compound, space group, theory, result
spinel zirconium(IV) nitride, -, r2SCAN, Zr RMS displacement per axis at 0 K 0.034 Å; N RMS displacement per axis at 0 K 0.053 Å
AgCu2TaS4, P-42m, r2SCAN, Ag RMS displacement per axis at 0 K 0.052 Å; Cu RMS displacement per axis at 0 K 0.052 Å; Ta RMS displacement per axis at 0 K 0.031 Å; S RMS displacement per axis at 0 K 0.051 Å
rock-salt hafnium nitride, -, r2SCAN, Hf RMS displacement per axis at 0 K 0.028 Å; N RMS displacement per axis at 0 K 0.051 Å
CaNiPd3O8, #166, r2SCAN+U, Ca RMS displacement per axis at 0 K 0.051 Å; Ni RMS displacement per axis at 0 K 0.040 Å; Pd RMS displacement per axis at 0 K 0.030 Å; O RMS displacement per axis at 0 K 0.052 Å
KHg2O2I, #180, r2SCAN+rVV10, K RMS displacement per axis at 0 K 0.065 Å; Hg RMS displacement per axis at 0 K 0.042 Å; O RMS displacement per axis at 0 K 0.066 Å; I RMS displacement per axis at 0 K 0.051 Å
MgMnSc4S8, #160, r2SCAN, Mg RMS displacement per axis at 0 K 0.058 Å; Mn RMS displacement per axis at 0 K 0.053 Å; Sc RMS displacement per axis at 0 K 0.049 Å; S RMS displacement per axis at 0 K 0.053 Å
CsRb2TlCl4, #10, r2SCAN+rVV10, Cs RMS displacement per axis at 0 K 0.052 Å; Rb RMS displacement per axis at 0 K 0.057 Å; Tl RMS displacement per axis at 0 K 0.050 Å; Cl RMS displacement per axis at 0 K 0.072 Å
CaGe, #63, r2SCAN, Ca RMS displacement per axis at 0 K 0.052 Å; Ge RMS displacement per axis at 0 K 0.044 Å
Ru2Si, #62, r2SCAN, Ru RMS displacement per axis at 0 K 0.032 Å; Si RMS displacement per axis at 0 K 0.048 Å
cubic Mn3B7O13I boracite, -, r2SCAN+U, Mn RMS displacement per axis at 0 K 0.047 Å; B RMS displacement per axis at 0 K 0.051 Å; O RMS displacement per axis at 0 K 0.049 Å; I RMS displacement per axis at 0 K 0.039 Å
NaLa2RuO6, P21/c, r2SCAN, Na RMS displacement per axis at 0 K 0.056 Å; La RMS displacement per axis at 0 K 0.035 Å; Ru RMS displacement per axis at 0 K 0.031 Å; O RMS displacement per axis at 0 K 0.059 Å
BaSeO3 (barium selenite), #11, r2SCAN, Ba RMS displacement per axis at 0 K 0.039 Å; Se RMS displacement per axis at 0 K 0.041 Å; O RMS displacement per axis at 0 K 0.067 Å